Calculated properties

* HfZrIr6B in #216, under biaxial strain of +3% in the (001) plane: HSE density of states within about 0.2 eV of the Fermi level 0.311 states/eV per atom
* TiO in #189, under biaxial strain of +1.5% in the (0001) plane, other dimensions fixed: AM05 (remark: doubtful: the average over energy may be far from the value at the Fermi level itself, and can even change the other way) density of states within about 0.2 eV of the Fermi level 0.172 states/eV per atom
* UPTe in #139: PBEsol+SOC (remark: doubtful) density of states within about 0.2 eV of the Fermi level 1.808 states/eV per atom, largest spin moment on one atom 0.985 μB, largest orbital moment on one atom, in size 1.491 μB; vs observed: ordered moment 1.4 μB (UGeTe type, for U)
* Nb2Mo5 in #12, under biaxial strain of +3% in the (001) plane: HSE density of states within about 0.2 eV of the Fermi level 0.436 states/eV per atom, energy relative to the unstrained cell 39.31 meV/atom, mean in-plane stress, positive in tension 12.34 GPa
* YWO4 in #65: PBEsol+U+SOC density of states within about 0.2 eV of the Fermi level 0.440 states/eV per atom
* V3Co in Pm-3n, +3% uniaxial strain along [110]: LDA (remark: doubtful: the average over energy may be far from the value at the Fermi level itself, and can even change the other way) density of states within about 0.2 eV of the Fermi level 0.861 states/eV per atom
* Pd5Mn2Sb in #139: vdW-DF-cx (remark: not the ground state) density of states within about 0.2 eV of the Fermi level 0.523 states/eV per atom, spin polarisation near the Fermi level -2.86 %, largest spin moment on one atom 3.736 μB
* NbAu6Ag in #12, under uniaxial strain of -3.6% in the [001] direction: r2SCAN-L density of states within about 0.2 eV of the Fermi level 0.473 states/eV per atom
* VWB4 in #47, under uniaxial strain of -1% in the [100] direction: r²SCAN density of states within about 0.2 eV of the Fermi level 0.423 states/eV per atom, energy relative to the unstrained cell 1.558 meV/atom, uniaxial stress, positive in tension -5.839 GPa
* Ca2LiGa3Al4 in #115: HSE density of states within about 0.2 eV of the Fermi level 0.180 states/eV per atom, shear modulus (Hill average) 41.36 GPa, Young's modulus (Hill average) 99.72 GPa, elastic constant C11 102.9 GPa, elastic constant C12 36.25 GPa, elastic constant C13 24.05 GPa
* MoWGe4 in #65, pressurized to 12 GPa: WC density of states within about 0.2 eV of the Fermi level 0.217 states/eV per atom
* Co2Au2GaSb in P-6m2: r²SCAN density of states within about 0.2 eV of the Fermi level 0.743 states/eV per atom
* Sr2Fe2OSe2F2 in #139, non-spin-polarized: LDA density of states within about 0.2 eV of the Fermi level 1.083 states/eV per atom
* Pt3Ni3Mg2 in #47: GGA-PBEsol density of states within about 0.2 eV of the Fermi level 0.960 states/eV per atom, spin polarisation near the Fermi level -20.92 %, shear modulus (Hill average) 79.41 GPa, Young's modulus (Hill average) 207.3 GPa, largest spin moment on one atom 0.538 μB, Poisson's ratio (Hill average) 0.306
* MgIr2Pb2 in #59: rev-vdW-DF2 density of states within about 0.2 eV of the Fermi level 0.446 states/eV per atom
* Hg2AlBi5 in #8: r²SCAN density of states within about 0.2 eV of the Fermi level 0.362 states/eV per atom